DFT results

formula, space group, method, computed band gap [eV]
Ag2MgGeSe4, P-42m, HSE, 0.83
NaCuAl2Te4, I-4, HSE, 2.28
Mg2FeRu3Os2Si8, P-1, HSE, 0.39
Ga32As8P23N, I-42m, r²SCANh, 1.64